DFT results

We ran PBEsol on Rh randomly substituted for W in cubic W in Im3̄m (N_defects/N_sites = 3.0/100) and found that its minimum Rh–Rh nearest-neighbor distance is 2.87 Å, its d_min(Rh–W) is 2.66 Å and its minimum W–W nearest-neighbor distance is 2.66 Å.